Simulation summary

Within r2SCAN meta-GGA, MnCrTi (Imma) is found to have a bulk modulus of 140 GPa.

C18H14Cl2N2Pd (C2/c) was studied in r2SCAN+rVV10, where its electrons per atom (filled shells, N 2p) equals 3.5, its band centre from the valence band top (filled shells, N 2p) equals -5.44 eV, its electrons per atom (filled shells, H 1s) equals 0.7, its band centre from the valence band top (filled shells, H 1s) equals -6.02 eV, its electrons per atom (filled shells, Pd 4d) equals 8.7 and its band centre from the valence band top (filled shells, Pd 4d) equals -1.59 eV.

RaCeCuS3 (Cmcm) was studied in r2SCAN+rVV10, where its electrons per atom (filled shells, Ce 5d) equals 1.9, its electrons per atom (filled shells, Ce 4f) equals 1.3, its band centre from the valence band top (filled shells, Ce 4f) equals -0.31 eV, its electrons per atom (filled shells, Cu 3d) equals 9.7, its band centre from the valence band top (filled shells, Cu 3d) equals -2.84 eV and its electrons per atom (filled shells, S 3p) equals 4.9.

ZnMgSeS (P3m1) was studied in GW (G0W0 from r2SCAN), where its calculated band gap equals 3.64 eV.

GaAgP2O7 (P21/c) was studied in r2SCAN meta-GGA, where its density equals 4.41 g/cm³.

SnZn3K2P4 (Cm) was studied in r2SCAN meta-GGA, where its energy above hull equals 10 meV/atom, its cohesive energy equals 2.75 eV/atom, its density equals 3.74 g/cm³ and its formation energy with spin-orbit coupling equals -0.454 eV/atom.

V6MgO5F19 (P1) was studied in r2SCAN+U+rVV10, where its electrons per atom (filled shells, V 3d) equals 2.8, its band centre from the valence band top (filled shells, V 3d) equals -5.34 eV, its electrons per atom (filled shells, O 2p) equals 4.6, its band centre from the valence band top (filled shells, O 2p) equals -4.33 eV, its electrons per atom (filled shells, F 2p) equals 5.5 and its band centre from the valence band top (filled shells, F 2p) equals -5.09 eV.

NiCs3H5 (P4/mbm) was studied in r2SCAN meta-GGA, where its r2SCAN gap without the coupling equals 1.89 eV.

Within r2SCAN meta-GGA, Ga2Tb (P6/mmm) is found to have a mean interband ε2 from 800 to 2500 nm of 10.

Within r2SCAN meta-GGA, Ag6ZnAl2 (C2/c) is found to have an energy of formation of -0.01 eV/atom.

Within r2SCAN meta-GGA, SnRhRuNb (I-4m2) is found to have a states at Fermi level with spin-orbit coupling of 0.35 per eV per atom.

CuRhY (P-6m2) was studied in r2SCAN meta-GGA, where its unscreened plasma energy of free electrons equals 4.27 eV, its least unscreened plasma energy over polarisations equals 3.57 eV, its lowest plasmon equals 8.68 eV, its sunlight absorbed by an opaque piece equals 43 %, its daylight through a 10 nm film equals 20 % and its width of hyperbolic range equals 0.00 eV.

Within r2SCAN meta-GGA, PtIrNbTi (Pmmm) is found to have a volume of 15.5 Å³/atom.

Within r2SCAN meta-GGA, In5Zn3 (P-1) is found to have a mean Bader charge (Zn) of -0.19 e and a mean Bader charge (In) of 0.11 e.

Ni2FeSbO6 (R3) was studied in r2SCAN+U, where its nearest neighbours (Sb–O) equals 1.96 Å, its nearest neighbours (Fe–O) equals 1.97 Å and its nearest neighbours (Ni–O) equals 2.03 Å.

Within r2SCAN+U, Np3CdRb4O12 (Im-3m) is found to have an energy of formation of -2.61 eV/atom.

Within r2SCAN meta-GGA, Cs2PbCdO4 (I-4) is found to have a volume of 21.8 Å³/atom.

Within r2SCAN meta-GGA, SnGa9Mg2 (P4/mmm) is found to have an electrons per atom (filled shells, Sn 5p) of 2.2 and a band centre from the Fermi level (filled shells, Sn 5p) of -4.08 eV.

Within r2SCAN+U, SrNiCr2O8 (R-3) is found to have a quadrupole coupling size (Ni) of 0.270 MHz, a highest NQR line (Ni) of 0.135 MHz, a field gradient Vzz (Cr) of 2.67 ×10²¹ V/m², a field gradient's asymmetry (Cr) of 0.00, a quadrupole coupling size (Cr) of 9.69 MHz and a highest NQR line (Cr) of 4.85 MHz.

KSbO2 (C2/c) was studied in r2SCAN + spin-orbit coupling, where its valence spin splitting equals 0.00 meV, its valence spin splitting coefficient α equals 0.00 eV Å, its conduction spin splitting equals 0.00 meV and its conduction spin splitting coefficient α equals 0.00 eV Å.

Within r2SCAN meta-GGA, MoLaO4F (P21/c) is found to have a gap slope with pressure of 5.9 meV/GPa, a calculated gap slope with log volume of -0.41 eV, a calculated least direct gap slope with log volume of -0.67 eV and a hydrostatic bulk modulus of 70.0 GPa.

Within r2SCAN meta-GGA, Mg7Ag12Ga (R3m) is found to have a states at the Fermi level per eV per atom of its element (Ag 4d) of 0.030, a states at the Fermi level per eV per atom of its element (Ga 4s) of 0.079 and a states at the Fermi level per eV per atom of its element (Ga 4p) of 0.46.

Within r2SCAN meta-GGA, AlAuPd14 (Amm2) is found to have a resistivity times mean free path along worst axis of 16.0 ×10⁻¹⁶ Ω m² and a spin polarisation of current of 15 %.

Sn2Rh2Sr (P4/nmm) was studied in r2SCAN meta-GGA, where its volume equals 22.2 Å³/atom.

NiV3Nb2 (R-3m) was studied in r2SCAN meta-GGA, where its nearest neighbours (V–V) equals 2.45 Å, its nearest neighbours (V–Ni) equals 2.52 Å and its nearest neighbours (Nb–Ni) equals 2.87 Å.

CeNaRbCl6 (P-31c) was studied in r2SCAN+rVV10, where its volume equals 32.6 Å³/atom.

Within r2SCAN meta-GGA, NbNi6Sb (Pmm2) is found to have a states at the Fermi level per eV per atom of its element (Nb 4d) of 0.82, a states at the Fermi level per eV per atom of its element (Ni 3d) of 0.61, a states at the Fermi level per eV per atom of its element (Sb 5s) of 0.042 and a states at the Fermi level per eV per atom of its element (Sb 5p) of 0.28.

Al3NiZr2 (P63/mmc) was studied in r2SCAN meta-GGA, where its states at the Fermi level per eV per atom of its element (Zr 4d) equals 1.05, its states at the Fermi level per eV per atom of its element (Ni 3d) equals 0.64 and its states at the Fermi level per eV per atom of its element (Al 3p) equals 0.18.

Within r2SCAN+rVV10, Cs2LaInBr6 (P21/c) is found to have a calculated band gap of 3.16 eV.

Within r2SCAN meta-GGA, Al2CoTa3N (Fd-3m) is found to have an energy of formation of -0.74 eV/atom.

Within r2SCAN+rVV10, Ru2La2I (P63/mmc) is found to have a sizes of spin moments (with spin-orbit coupling, Ru) of 0.67 μB and a net spin moment (with spin-orbit coupling) of 1.32 μB per formula unit.

Y6Sn2SbTe3 (C2/m) was studied in r2SCAN+rVV10, where its permittivity at 633 nm (ε1) equals 6.5 and its permittivity at 633 nm (ε2) equals 11.